Calculated properties

Crystal  Case  Theory  Remark  Result
amorphous SiO2 with a surface OH density of 4.1 nm⁻²  band of the Si-O stretch of OH bonded to Si (mixed with the motion of the slab's own bonds; bend of OH bonded to Si; one mode per cell) at the reacting site after the step O-H* + Si2Cl6 → O-Si(SiCl3)Cl2* + HCl (SiCl3 = trichlorosilyl), simulation cell of 1.5 nm²  rev-vdW-DF2  one small patch, and a learned potential made the glass; the product may have lower forms  mean length of the stretching bonds 1.642 Å
Si(100)-(2×1):H with one H bonded to each Si of every dimer  band of the antisymmetric C-H stretch of CH2 bonded to C and Si (mixed with the antisymmetric C-H stretch of CH2 bonded to two C; one mode per cell) at the reacting site after the step Si-H* + Si(nPr)Cl3 → Si-Si(nPr)Cl2* + HCl, simulation cell of 1.2 nm²  r2SCAN+rVV10  the product may have lower forms  mean length of the stretching bonds 1.099 Å; Cartesian force constant between the bond's two atoms (along the bond) 28.9 eV/Å²; share of the named motion in the band 50 %